* SrHg5 (P6/mmm): r2SCAN cell volume per atom 27.6 Å3/atom
* Ru5ZnSi4 (R-3m), (11-20) surface: r2SCAN WF 4.82 eV
* ZnNi15Fe4 (P4/mmm): r2SCAN formation energy -0.13 eV per atom
* Ba3S4I2 (C2/c): r²SCAN+rVV10 shear modulus μ 15 GPa, E 40 GPa
* β-iron(II) molybdate: r²SCAN+U+rVV10 calculated E_gap 1.72 eV
* Bi4Sr8O17 (Cm): HSE06 calculated E_g (direct) 2.12 eV
* CsSi2O5H (C2/m): r2SCAN ρ 3.10 g/cm^3, energy relative to competing phases -7 meV per atom, atomisation energy per atom 5.53 eV per atom
* B2 AuZn (Pm-3m), (111) surface: r2SCAN surface energy 0.95 J/m2
* LaAsTe (Pnma), (112) surface: r2SCAN surface energy 0.67 J/m2
* MnSe2O5 (C2/c): r²SCAN+U ρ 4.27 g/cm^3, energy relative to competing phases -18 meV per atom [expt.: MnSe2O5 (ZnSe2O5 type, Pbcn): density = 4.2 g/cm³ (single crystal)]
* Al4CoFe2 (I4/mmm): r2SCAN highest magnetic moment on any atom 1.85 μ_B, spontaneous magnetization 0.264 T, absolute spin polarisation at the Fermi level 5 %
* diamond cubic silicon, spin-unpolarized: r²SCAN+rVV10 calculated E_g (direct) 2.73 eV [expt.: Si (diamond, Fd-3m): smallest direct gap = 3.4 eV (approximate)]
* Pd2AcB (P6222): r2SCAN ρ 9.92 g/cm^3, energy relative to competing phases 157 meV per atom, atomisation energy per atom 5.07 eV per atom, electronic density of states at the Fermi level N(E_F) 0.29 per eV per atom
* cubic sodium tungstate: r2SCAN bulk modulus B 60 GPa
* half-Heusler yttrium platinum antimonide, type: PbFCl: the relaxation of a second structure type (PBEsol) volume change on transformation to the PbFCl-type structure -5.8 %, calculated Kohn–Sham gap of the PbFCl-type polymorph relative to the original structure -0.35 eV
* AgLi2F3 (P-3m1): AFQMC on cohesion (against r²SCAN+rVV10) AFQMC correction to the cohesive energy -0.12 eV per atom
* Ga11Fe4Mn9 (Cmmm), (120) slab: r2SCAN surface energy 1.31 J/m2
* KMn2N2 (I4/mmm): r2SCAN bulk modulus B 45 GPa
* TaLaCa2O6 (Pc): the RPA on formation and cohesion (on r²SCAN's orbitals) random-phase-approximation (RPA) formation energy -3.41 eV per atom
* YCo2B6 (Immm): r2SCAN formation energy -0.46 eV per atom
* Ni6Sc2B (Fm-3m): r2SCAN (remark: the magnetic order is undecided) highest magnetic moment on any atom 0.15 μ_B, spontaneous magnetization 0.09 T, absolute spin polarisation at the Fermi level 50 %, magnetic energy difference ΔE = E_other − E_FM (lowest-energy other order) 3 meV per magnetic atom
* GeSi7 (P-43m): HSE06 formation energy 0.01 eV per atom
* Co5Mn (Cmmm): r2SCAN net spin moment 2.14 μB per atom
* SnHgTl2Se4 (I-42m), (100) slab: r2SCAN surface energy 0.18 J/m2